Computed values

compound	space group	system	theory	electron effective mass [electron masses]
BaGa<sub>2</sub>GeO<sub>6</sub>	R-3	-	SCAN+rVV10	0.37
ordered Hg<sub>0.4</sub>Mg<sub>0.6</sub>S<sub>0.8</sub>Se<sub>0.2</sub>	R3m	[11-20], [0001] shear strain component = +1.5%	DFT-PBEsol	0.10